Computed values

An I atom (in HISi; bonded to Si, and to Ru of the surface) of reacted SiH2I2 (split into HISi (on O and Ru), H (on Ru) and I (on Ru)) on Ru(0001), with a quarter layer of O in hcp hollows (2×2) (coverage 0.99 per nm²) was studied in RPBE ΔSCF on r2SCAN+rVV10 geometries (remark: its lab check passed, but had no case like this; other products may be lower), where its I 3d5/2 core-level binding energy (CLBE, Fermi-level reference, aligned to one measured peak) equals 619.46 eV.
t-HfO2:Mg (P42/nmc) with 3.12% Mg on the cation sublattice and 1.56% charge-compensating V_O on the O sublattice (in-plane lattice fixed to the polar phase's (111) plane at -3% biaxial strain, most stable orientation of this phase, one Hf31MgO63 special quasirandom structure) was studied in r2SCAN+rVV10 (remark: not checked against measurements; the tetragonal cell is distorted, and is tetragonal only on average), where its shortest pseudocubic lattice parameter equals 5.101 Å, its second-longest pseudocubic lattice parameter equals 5.107 Å and its longest pseudocubic lattice parameter equals 5.231 Å.
SiC (#186) (4H phase, strain applied normal to the (11-20) plane with in-plane lattice vectors fixed) was studied in DFT (r2SCAN) (remark: not checked against measurements), where its σ_ideal (uniaxial strain, first true-stress peak) equals 59.0 GPa, its critical engineering strain ε_c at peak tensile stress equals 27 % and its ideal strength normalized by the longitudinal modulus equals 0.112.
A Sc-for-Zn substitution in ZnO (defect charge +1, conc. 1E20 cm-3, w/o free-carrier scattering, directional avg.) was studied in r2SCAN + T-matrix and Boltzmann transport (remark: this method missed its lab check on dopants that give free carriers; the defect's scattering is probably a little low), where its κ_ph at 300 K for a 20 nm phonon-boundary scattering length equals 10.2 W/m·K, its κ_ph at 300 K for a 100 nm phonon-boundary scattering length equals 19.6 W/m·K and its κ_ph at 300 K for a 1000 nm phonon-boundary scattering length equals 31.1 W/m·K.
Within DFT (r2SCAN), the metal atom (of those within 4 Å) whose 1s level changes most at interstitial H (charge +1) in a-InGaZnO4 (cooling rate 270 K/ps) (remark: such values missed their lab check; a learned potential made the glass; some sites include a lasting rearrangement of the glass) is found to have a site-averaged magnitude of the ⁷¹Ga NMR quadrupolar coupling C_Q (12 such Ga sites) of 17.7 MHz, a minimum absolute ⁷¹Ga quadrupolar coupling constant C_Q among 12 sites where that atom is Ga of 6.8 MHz, an absolute ⁷¹Ga C_Q (highest of 12 sites where that metal is Ga) of 28.1 MHz, a standard deviation (1σ) of the magnitude of the ⁷¹Ga quadrupolar coupling constant C_Q over 12 sites where that atom is Ga of 6.4 MHz, a size of the quadrupole coupling C_Q of ⁷¹Ga (mean over the 9 sites where it's bonded to 4 O) of 16.9 MHz and a size of the quadrupole coupling C_Q of ⁷¹Ga (mean over the 3 sites where it's bonded to 5 O) of 20.1 MHz.
Si substituting for W at the tetragonal WSi2(110)/Ti-terminated TiN(111) coincidence interface (interface area per antisite atom 0.71 nm², commensurate at 4:9 surface cells, 0.2° twist, TiN strains 1.2% / 0.4%) was studied in RPBE (remark: not checked against measurements; an idealized interface, with no sites tried inside the TiN), where its segregation energy at the most stable site, relative to a substitutional site in bulk WSi2 (negative = favorable segregation) equals -3.63 eV.
Within r2SCAN+rVV10, the reaction Ru(tmm)(CO)3 → Ru(tmm)(CO)2* + CO* (Ru(tmm)(CO)3 = tricarbonyl(trimethylenemethane)ruthenium) at a full inhibitor layer of trimethoxy(propyl)silane (bound by Si(nPr)(OMe)3 → SiC6H15O3* + ½ H2; 1.8 per nm²) on Pt(111) (clean surface) (1.67 nm² surface unit cell) (remark: not checked against measurements; from a constrained structure, not a true saddle; the inhibitors move aside, over an unknown barrier; the top may be a constrained point on the way into the layer) is found to have a ΔE_TS (vs. separated reactants) of -0.57 eV and an E_TS(inhibited) − E_TS(uninhibited), each at its best site of 3.12 eV.
Within r2SCAN on HSE06 geometries, W on a lattice site in Si (charge 0, spin 1, about Td symmetry, nucleus: W with 4 Si at 2.44 to 2.45 Å, part of the defect and with the most spin) is found to have a ∫(ρ↑ − ρ↓) dV over the atom's Voronoi cell of 1.526 electrons.
The reaction Si-O + HF → Si-F + H-O of one molecule with one Si-O bond in amorphous SiOₓ with x = 1.5 (modelled as Si44O66) (at one 1.66 Å bond picked for a low transition state, with the attacked Si bonded to 3 O and 1 Si, and the leaving O to 2 Si at an angle of 121° to the bond) was studied in transition-state theory on r2SCAN+rVV10 (remark: not checked against measurements; the glass is a bond-switching model; may be several orders of magnitude too high; the highest of 2 saddles; no tunnelling or back reaction), where its log₁₀ k (k in s⁻¹, from the reactant complex, 25 °C) equals 0.7 and its log10 of the reaction rate per bond in s⁻¹ at 25 °C, in equilibrium with the gas at 1 bar equals 0.7.
Within r2SCAN+rVV10, the reaction N-H* + MoO2(acac)2 → N-MoO2(acac)* + Hacac (MoO2(acac)2 = bis(acetylacetonato)dioxomolybdenum) on amorphous Si3N4 surface with 4.3 NH2 nm⁻² and 4.3 NH nm⁻² (2.33 nm² surface unit cell) (remark: this method missed its lab check on barriers; a lower path may exist; its edge-sharing tetrahedra may be unusually reactive; one patch of a glass that a learned potential made; the slab has a lower form) is found to have an activation barrier from the adsorbed state of 0.72 eV and a ΔE_TS (vs. separated reactants) of -0.49 eV.
A Hg-for-Hf substitution in monoclinic HfO2 (#14) (total spin moment of 1 μB in the -1 charge state and 0 μB in the -2 charge state) was studied in HISS (remark: such values missed their lab check), where its E_rel (q = -1, from the q = -2 geometry) equals 0.94 eV, its Huang–Rhys factor for lattice relaxation after the charge-state change -2 → -1, evaluated in charge state -1 equals 30, its effective phonon energy at charge -1, -1/-2 configuration coordinate equals 25 meV, its E_rel (q = -2, from the q = -1 geometry) equals 1.11 eV, its Huang–Rhys factor for lattice relaxation after the charge-state change -1 → -2, evaluated in charge state -2 equals 34 and its effective phonon energy at charge -2, -1/-2 configuration coordinate equals 27 meV.
Within ωB97M-V//ωB97X-D3(BJ), the gas-phase reaction MoCl5 + Si(OH)2(OSiH3)2 → Mo(OSi(OH)(OSiH3)2)Cl4 + HCl (second reactant: a molecular model of a geminal silanol; surface modeled: silica) (remark: not checked against measurements) is found to have an activation enthalpy at 298 K relative to the separated reactants on the doublet surface of -6.2 kJ/mol.